DFT results

Ca2PbSnO6 (#87) was studied in PET-OMat-S (machine-learned potential), where its lowest optical phonon at the zone centre (negative if imaginary) equals -188.3 cm⁻¹.